{"formula": "barium iodate", "sg": "No. 15", "xc": "r²SCAN shifted to the HSE06 gap", "refractive index at 589 nm (along b)": 1.84, "refractive index at 589 nm (at 20° from c)": 1.89, "refractive index at 589 nm (at 59° from a)": 1.98}
{"formula": "BiSb3Te6", "sg": "No. 11", "xc": "r²SCAN+rVV10 shifted to the HSE06 gap", "refractive index at 589 nm (along b)": 4.94, "refractive index at 589 nm (nearly perpendicular to the bc plane)": 5.64, "refractive index at 589 nm (at 9° from c)": 5.29}
{"formula": "C12H11Br2HgN3O2", "sg": "No. 2", "xc": "r²SCAN+rVV10 shifted to the HSE06 gap", "refractive index at 589 nm (at 37° from a)": 1.73, "refractive index at 589 nm (at 21° from b)": 2.05, "refractive index at 589 nm (at 31° from c)": 2.12}
{"formula": "KAgLa2Br8", "sg": "No. 10", "xc": "r²SCAN+rVV10 shifted to the HSE06 gap", "refractive index at 589 nm (at 39° from a)": 1.84, "refractive index at 589 nm (along b)": 1.90, "refractive index at 589 nm (at 42° from c)": 1.95}
{"formula": "KTaWO6", "sg": "No. 46", "xc": "r²SCAN shifted to the HSE06 gap", "refractive index at 589 nm (along a)": 2.08, "refractive index at 589 nm (along b)": 2.06, "refractive index at 589 nm (along c)": 2.01}
{"formula": "Ba8P5I", "sg": "No. 82", "xc": "r²SCAN+rVV10 shifted to the HSE06 gap", "refractive index at 589 nm (across c)": 3.56, "refractive index at 589 nm (along c)": 3.55}
{"formula": "NH4PbI3", "sg": "No. 62", "xc": "r²SCAN+rVV10 shifted to the HSE06 gap", "refractive index at 589 nm (along a)": 2.35, "refractive index at 589 nm (along b)": 2.42, "refractive index at 589 nm (along c)": 2.36}
{"formula": "Fr2AgCl7", "sg": "No. 139", "xc": "r²SCAN+rVV10 shifted to the HSE06 gap", "refractive index at 589 nm (across c)": 3.44, "refractive index at 589 nm (along c)": 2.48}
{"formula": "RbMn(SO4)2", "sg": "No. 12", "xc": "r²SCAN+U shifted to the HSE06 gap", "refractive index at 589 nm (at 24° from a)": 1.59, "refractive index at 589 nm (at 26° from c)": 1.78, "refractive index at 589 nm (at 16° from b)": 1.79}
{"formula": "potassium tetrabromozincate", "sg": "No. 4", "xc": "r²SCAN+rVV10 shifted to the HSE06 gap", "refractive index at 589 nm (along b)": 1.74, "refractive index at 589 nm (nearly perpendicular to the bc plane)": 1.75, "refractive index at 589 nm (at 3° from c)": 1.75}
{"formula": "HgPdP2O7", "sg": "No. 15", "xc": "r²SCAN shifted to the HSE06 gap", "refractive index at 589 nm (along b)": 1.78, "refractive index at 589 nm (at 35° from a)": 1.81, "refractive index at 589 nm (at 46° from c)": 1.86}
{"formula": "Na3Sr3Bi2Sb", "sg": "P-62m", "xc": "r²SCAN+rVV10 shifted to the HSE06 gap", "refractive index at 589 nm (across c)": 4.19, "refractive index at 589 nm (along c)": 3.68}
{"formula": "Li2SrNpCl8", "sg": "No. 10", "xc": "r²SCAN+rVV10 shifted to the HSE06 gap", "refractive index at 589 nm (at 42° from a)": 1.72, "refractive index at 589 nm (along b)": 1.75, "refractive index at 589 nm (at 39° from c)": 1.79}
{"formula": "Rb3PbF7", "sg": "Cm", "xc": "r²SCAN shifted to the HSE06 gap", "refractive index at 589 nm (at 7° from a)": 1.47, "refractive index at 589 nm (nearly perpendicular to the ab plane)": 1.49, "refractive index at 589 nm (along b)": 1.49}
{"formula": "La3BiO4Se3", "sg": "No. 38", "xc": "r²SCAN shifted to the HSE06 gap", "refractive index at 589 nm (along a)": 4.23, "refractive index at 589 nm (along b)": 2.58, "refractive index at 589 nm (along c)": 2.49}
{"formula": "orthorhombic bismuth tantalate", "xc": "r²SCAN shifted to the HSE06 gap", "refractive index at 589 nm (along a)": 2.30, "refractive index at 589 nm (along b)": 2.31, "refractive index at 589 nm (along c)": 2.27}
{"formula": "SrBi2SnO6", "sg": "No. 146", "xc": "r²SCAN shifted to the HSE06 gap", "refractive index at 589 nm (across c)": 2.32, "refractive index at 589 nm (along c)": 2.26}
{"formula": "KBa2IO6", "sg": "R-3", "xc": "r²SCAN shifted to the HSE06 gap", "refractive index at 589 nm (across c)": 1.84, "refractive index at 589 nm (along c)": 1.83}
{"formula": "Ba3Ga2Te6", "sg": "No. 15", "xc": "r²SCAN+rVV10 shifted to the HSE06 gap", "refractive index at 589 nm (at 6° from c)": 2.98, "refractive index at 589 nm (nearly perpendicular to the bc plane)": 3.00, "refractive index at 589 nm (along b)": 3.07}
{"formula": "Cs8As2Te", "sg": "No. 71", "xc": "r²SCAN+rVV10 shifted to the HSE06 gap", "refractive index at 589 nm (along a)": 2.85, "refractive index at 589 nm (along b)": 2.67, "refractive index at 589 nm (along c)": 3.05}
{"formula": "K2CoCl2F2", "sg": "No. 12", "xc": "r²SCAN+U shifted to the HSE06 gap", "refractive index at 589 nm (at 15° from a)": 1.57, "refractive index at 589 nm (at 16° from c)": 1.61, "refractive index at 589 nm (along b)": 1.63}
{"formula": "barium arsenide", "sg": "No. 164", "xc": "r²SCAN+rVV10 shifted to the HSE06 gap", "refractive index at 589 nm (across c)": 3.28, "refractive index at 589 nm (along c)": 2.98}
{"formula": "C6H7NO3S", "sg": "Pca21", "xc": "r²SCAN+rVV10 shifted to the HSE06 gap", "refractive index at 589 nm (along a)": 1.62, "refractive index at 589 nm (along b)": 1.70, "refractive index at 589 nm (along c)": 1.81}
{"formula": "LiZnI3", "sg": "No. 2", "xc": "r²SCAN+rVV10 shifted to the HSE06 gap", "refractive index at 589 nm (at 33° from c)": 1.98, "refractive index at 589 nm (at 31° from a)": 2.01, "refractive index at 589 nm (at 46° from b)": 2.04}
{"formula": "LiMnScF6", "sg": "P-31c", "xc": "r²SCAN+U shifted to the HSE06 gap", "refractive index at 589 nm (across c)": 1.51, "refractive index at 589 nm (along c)": 1.49}
{"formula": "BaCaHgSb2", "sg": "No. 36", "xc": "r²SCAN shifted to the HSE06 gap+SOC", "refractive index at 589 nm (along a)": 4.55, "refractive index at 589 nm (along b)": 4.55, "refractive index at 589 nm (along c)": 4.86}
{"formula": "CaAg2RuF8", "sg": "No. 10", "xc": "r²SCAN shifted to the HSE06 gap", "refractive index at 589 nm (at 33° from a)": 1.80, "refractive index at 589 nm (along b)": 2.29, "refractive index at 589 nm (at 37° from c)": 3.15}
{"formula": "Li4PdZrO6", "sg": "No. 5", "xc": "r²SCAN shifted to the HSE06 gap", "refractive index at 589 nm (perpendicular to the ab plane)": 2.19, "refractive index at 589 nm (along a)": 2.31, "refractive index at 589 nm (along b)": 2.32}
{"formula": "RaCaBr4", "sg": "No. 13", "xc": "r²SCAN+rVV10 shifted to the HSE06 gap", "refractive index at 589 nm (at 32° from c)": 1.80, "refractive index at 589 nm (along b)": 1.81, "refractive index at 589 nm (at 42° from a)": 1.82}
{"formula": "SrIrVO6", "sg": "No. 5", "xc": "r²SCAN shifted to the HSE06 gap", "refractive index at 589 nm (nearly perpendicular to the bc plane)": 2.27, "refractive index at 589 nm (at 10° from c)": 2.87, "refractive index at 589 nm (along b)": 3.02}
{"formula": "CaGe2Br6", "sg": "No. 12", "xc": "r²SCAN+rVV10 shifted to the HSE06 gap", "refractive index at 589 nm (at 30° from a)": 2.27, "refractive index at 589 nm (at 42° from c)": 2.36, "refractive index at 589 nm (along b)": 2.38}
{"formula": "Rb2Sc2HfTe6", "sg": "No. 12", "xc": "r²SCAN shifted to the HSE06 gap+SOC", "refractive index at 589 nm (perpendicular to the ab plane)": 2.86, "refractive index at 589 nm (along b)": 3.81, "refractive index at 589 nm (along a)": 3.87}